Computed values

According to r²SCAN, a Zn atom (bonded to 4 O; 2.71 Å from the defect) at interstitial H (charge -1; as a hydroxyl; nearest metals In at 2.6 Å, Zn at 2.7 Å, In at 2.7 Å, Ga at 3.0 Å and Ga at 3.1 Å) in low-density amorphous structure of InGaZnO4 at 4.75 grams per cubic centimetre (remark: such values missed their lab check; a learned potential made the glass; metals trap two of the electrons, and in HSE06 such forms are almost never as stable as charge +1) has an electric quadrupole interaction constant C_Q(⁶⁷Zn) of 43.4 MHz and an electric field gradient asymmetry parameter of 0.44.